Computed values

PET-OMAD-S (machine-learned potential) predicts that BaMg2H6 (space group P4/mmm) has an atomic volume of 13.6 Å^3/atom.